Simulation summary

Formula; Space group; Theory; Result
monoclinic ordered Sn0.25Si0.125Ge0.625; Cm; DFT-r2SCAN; "d_min(Sn–first shell) 2.612 Å; longest center-to-vertex distance in the Sn coordination polyhedron 2.661 Å"
monoclinic Nb1 O7 Sn2 Ta1; Cm; DFT-r2SCAN; d_min(Sn–first shell) 2.173 Å